Ti5C4O (space group R-3m), (10-110) slab, Ti5C4O-terminated, with Ti5C4O beneath
functional: DFT-r2SCAN
out-of-plane displacement of outer carbon atoms (positive away from the slab centre): 0.05 Å
out-of-plane displacement of outer oxygen atoms (positive away from the slab centre): -0.07 Å

MgBeO2 (space group Pna2_1), native Be interstitial
functional: r2SCAN with HSE06 band edges
remark: further charges may be stable
number of unpaired electrons (q = +2): 0.00
number of unpaired electrons (q = +1): 1
number of unpaired electrons (q = 0): 0.00

Ca5Ni15B4 (space group P6_3/mmc), (10-10) slab, Ca5Ni5B2-terminated, with 8 Ni beneath
functional: DFT-r2SCAN
work function φ: 3.64 eV

YSbSe3 (space group P2_1/m), substitutional Mn impurity at the Sb site
functional: r2SCAN+rVV10 with HSE06 band edges
remark: further charges may be stable
number of unpaired electrons (q = -1): 5

Sc3Ru2Sn (space group P4/mmm), (101) slab, Ru-terminated, with Sc beneath
functional: DFT-r2SCAN
azimuthally averaged tensile surface stress: 1.5 N/m

LaAu2 (space group P6/mmm), (10-10) slab, Au-terminated, with La beneath
functional: DFT-r2SCAN
work function φ: 4.19 eV

alpha-Al2O3 (space group R-3c), defect pair of a substitutional Mg impurity at the Al site and a substitutional Cl impurity at the O site
functional: DFT-HSE06
Eb (energy cost of separating the pair) for Cl_{O}• + Mg_{Al}• → (Cl_{O}–Mg_{Al})••: 1.00 eV
Eb (energy cost of separating the pair) for Cl_{O}• + Mg_{Al}′ → (Cl_{O}–Mg_{Al})×: 0.78 eV

Mo3Se4S2 (space group P3m1), S vacancy, site 1b at 1/3 2/3 0.27
functional: r2SCAN+rVV10 with HSE06 band edges
number of unpaired electrons (q = 0): 0.00
number of unpaired electrons (q = -1): 1

ZrCuGa (space group P6_3/mmc), (10-10) slab, CuGa-terminated, with 2 Zr beneath
functional: DFT-r2SCAN
out-of-plane displacement of outer copper atoms (positive away from the slab centre): -0.03 Å
out-of-plane displacement of outer gallium atoms (positive away from the slab centre): 0.04 Å

h-BN (space group P6_3/mmc), interstitial Al atom, growth conditions most conducive to defect formation
functional: r2SCAN+rVV10 with HSE06 band edges
formation energy with the Fermi level at midgap: 5.60 eV

CaGeSiO5 (space group C2/c), (100) slab, O-terminated, with O and CaGeSiO beneath
functional: DFT-r2SCAN
surface energy γ: 0.67 J m⁻²

alpha-Ge, defect pair of Sn at a substitutional site and Si at a substitutional site
functional: DFT-HSE06
Eb (energy cost of separating the pair) for Si_{Ge}× + Sn_{Ge}× → (Si_{Ge}–Sn_{Ge})×: -0.01 eV

fct CoPt, Ga at infinite dilution
functional: DFT-r2SCAN
remark: it replaces Co; with a chemical potential of -0.1 eV for the replaced atom
enthalpy of dissolution of the solute from its elemental form: -1.19 eV

CrB2 (space group P63/mmc), (0001) surface, ending in Cr over B
functional: DFT-r2SCAN
work function φ: 4.56 eV
observed: CrB2 (P6/mmm): work function = 3.36 eV

MgZnSe2 (space group Pmn21), Co on Mg's site, in the growth that favours it most
functional: r2SCAN+rVV10 with HSE06 band edges
formation energy E_f of the defect with charge +2 for a Fermi level at the top of the valence band: 0.51 eV
formation energy E_f of the defect with charge +1 for a Fermi level at the top of the valence band: 0.04 eV
formation energy E_f of the defect with charge 0 for a Fermi level at the top of the valence band: 0.15 eV
formation energy E_f of the defect with charge -1 for a Fermi level at the top of the valence band: 2.78 eV

Ba2LaTaO6 (space group C2/m), substitutional Y impurity at the Ba site
functional: r2SCAN with HSE06 band edges
remark: further charges may be stable
number of unpaired electrons (q = +1): 0.00
number of unpaired electrons (q = 0): 1